{"compound": "a-InGaZnO4 obtained at a quenching rate of 3 K ps⁻¹", "system": "O atom (bonded to 2 In and 2 Zn; 3.05 Å from the defect) at interstitial H (charge -1; as a hydroxyl; nearest metals In at 2.5 Å, Zn at 2.6 Å, In at 2.6 Å, Ga at 2.8 Å and Zn at 2.8 Å)", "method": "r2SCAN meta-GGA", "remark": "not checked against measurements; a learned potential made the glass; it may ionize in a larger cell; metals trap two of the electrons, and in HSE06 such forms are almost never as stable as charge +1; without the cell's charged background, about 0.2 eV higher per unit of positive charge; with the core hole its sign may differ", "O 1s BE shift (initial state only) vs. mean O BE of the defect-free film [eV]": -0.51, "O 1s BE shift (initial state only, same atom, defective minus pristine) [eV]": -0.65}